## AlCu2Hf in P63/mmc
HISS results
electronic density of states near the Fermi level (within about 0.2 eV): 0.216 states/eV per atom

## Y2Si3 in Fdd2
r2SCAN results
electronic density of states near the Fermi level (within about 0.2 eV): 0.385 states/eV per atom

## VTi5CN5 in P3m1
SevenNet-0 (machine-learned potential) results
V/N: 9.7 Å^3/atom

## CaGa2SiP4 in I-42m
r2SCAN results
V/N: 22.1 Å^3/atom

## AgSrSCl in P4/nmm, uniaxial strain ∥ [001]: +1.2%
r2SCAN results
V/N: 23.2 Å^3/atom

## SiSn in Cm
r2SCAN results
V/N: 26.9 Å^3/atom

## W2Se3Te in P3m1, (0001) in-plane biaxial strain of -1.5%
evGW0@r²SCAN results
calculated smallest valence-to-conduction band gap at the same k-point: 1.817 eV

## AuNi2Y3 in P4/mmm, using the Y3Ni2Cu cell parameters
HSE06 results
remark: without LO-TO splitting
highest-frequency Γ mode without LO–TO splitting: 193 cm⁻¹

## Al3GaIn2Sb6 in P-4m2
r2SCAN results
calculated smallest valence-to-conduction band gap at the same k-point: 0.848 eV

## Sn2Al3CoSc3 in P-62m
GAM results
electronic density of states near the Fermi level (within about 0.2 eV): 0.421 states/eV per atom

## Zn2Cu4Si2Se5S3 in P1, +4.5% [001]/[100] shear strain
LDA results
calculated smallest valence-to-conduction band gap at the same k-point: 0.909 eV

## In2Hf2N in R-3m, at p = 12 GPa
r2SCAN results
electronic density of states near the Fermi level (within about 0.2 eV): 0.342 states/eV per atom